Calculated properties

La2Fe2O3S2 (I4/mmm, no. 139) by DFT (r2SCAN) => rms displacement at 298 K (La, c) 0.083 Å, rms displacement at 298 K (La, perpendicular to c) 0.071 Å, rms displacement at 298 K (Fe, c) 0.117 Å, rms displacement at 298 K (Fe, perpendicular to c) 0.089 Å, rms displacement at 298 K (O, c) 0.132 Å, rms displacement at 298 K (O, perpendicular to c) 0.075 Å
Rb2AgVSe4 (Fddd, no. 70) by r2SCAN+rVV10 => rms displacement at 298 K (V, a) 0.103 Å, rms displacement at 298 K (V, b) 0.131 Å, rms displacement at 298 K (V, c) 0.131 Å, rms displacement at 298 K (Se, a) 0.132 Å, rms displacement at 298 K (Se, b) 0.163 Å, rms displacement at 298 K (Se, c) 0.158 Å